Calculated properties

reaction Ir(C2H4)2(Cp)* → Ir(C2H4)(Cp)* + C2H4* on Ir(111) precovered with 5.0 O per nm², 1.61 nm² cell by harmonic transition-state theory on r2SCAN+rVV10//rev-vdW-DF2 (remark: the same calculation in rev-vdW-DF2 missed its lab check on clean surfaces' barriers; may be too fast, as any rise to the separated fragments isn't counted) => lg(k_fwd/s⁻¹) at 200 °C 0.3, lg(k_fwd/s⁻¹) at 300 °C 2.8, lg(k_fwd/s⁻¹) at 400 °C 4.6
Cl₂ adsorbed on the bare (100) facet of Cu, coverage 0.99 per nm², reacted: split into 2 × Cl (on Cu), 1 Cl-Cl bond opened by r2SCAN+rVV10 => total Bader charge of the atoms originally in the adsorbate -1.14 e, ΔΦ 0.11 eV
acac adsorbed on Rh(100), acac: acetylacetonate by RPBE//rev-vdW-DF2 (remark: the same calculation in rev-vdW-DF2 missed its lab check) => ΔE_form with CH₄, H₂O and H₂ gases as the energy reference 6.23 eV
a 4-layer stack of GaS in AbbA CaaC BccB CbbC stacking, sites lettered from the bottom, anions in capitals by rev-vdW-DF2 with spin-orbit coupling (remark: not checked against measurements) => E_VBM − E_vac (top-side vacuum, k at 0.10 of Γ→K) -5.909 eV, VBM weight on layer 1 from the bottom 15 %, VBM weight on layer 2 from the bottom 39 %, VBM weight on layer 3 from the bottom 34 %, VBM weight on layer 4 from the bottom 12 %, CBM energy at the Γ point referenced to the top-surface vacuum level -4.159 eV
amorphous Ga-Zn-O with Ga:Zn = 1:2, Zn atom (with a share of the trapped electrons; neighbours O at 1.94, 2.04 and 2.19 Å; nearest metal Ga at 2.47 Å; 3.65 Å from the defect) at interstitial H (charge -1; as a hydroxyl; nearest metals Zn at 2.5 Å, Ga at 2.5 Å, Zn at 2.6 Å, Zn at 2.7 Å and Zn at 3.0 Å) by HSE06 ΔSCF on r2SCAN geometries (remark: not checked against measurements; a learned potential made the glass; metals trap two of the electrons, and in HSE06 such forms are almost never as stable as charge +1; includes a lasting rearrangement of the glass; without the cell's charged background, about 0.2 eV higher per unit of positive charge) => Zn 2p core-level binding energy shift relative to the Zn average in the defect-free film -0.25 eV
α-cristobalite SiO2(101) with 4.9 F per nm², then modified (O replaced by 2 F: 0.6 per nm²), recoil ejection of Si from the surface, kick along the outward normal to the Si atom and not to its ligands, which has 2 Si-O and 2 Si-F bonds to the surface or its ligands and lies 1.00 Å below the highest atom, 1.63 nm² cell at 0 K by r2SCAN meta-GGA (remark: on a coarse k-mesh that may miss the band edges) => calculated slab band gap before the recoil 7.10 eV
amorphous InGaZnO_x (In/Ga/Zn molar ratio 1/1/4), O atom (bonded to 1 In, 1 Ga and 1 Zn; 3.64 Å from the defect) at interstitial H (charge +1; as a hydroxyl; nearest metals Zn at 2.4 Å, In at 2.5 Å, Zn at 2.5 Å, In at 2.6 Å and Zn at 2.7 Å) by LAK on r2SCAN geometries (remark: such values missed their lab check; a learned potential made the glass; includes a lasting rearrangement of the glass) => ¹⁷O quadrupole coupling C_Q (eQV_zz/h) 2.26 MHz
the gas-phase ligand exchange PtH(CH3)(cod) + AlH3 → PtH2(cod) + AlH2(CH3), cod: 1,5-cyclooctadiene by transition-state theory with Eckart tunneling on PW6B95-D3(BJ)//ωB97X-D3(BJ) (remark: not checked against measurements; in ωB97M-V at 300 °C it's limited by collisions, so only an upper bound; one step's saddle wasn't found in DFT; overstated, as the saddle lies below the reactants) => log10 of the high-pressure-limit rate constant (cm³ molecule⁻¹ s⁻¹) at 100 °C -9.4, log10 of the high-pressure-limit rate constant (cm³ molecule⁻¹ s⁻¹) at 200 °C -9.3, log10 of the high-pressure-limit rate constant (cm³ molecule⁻¹ s⁻¹) at 300 °C -9.4, log10 of the high-pressure-limit rate constant (cm³ molecule⁻¹ s⁻¹) at 400 °C -9.6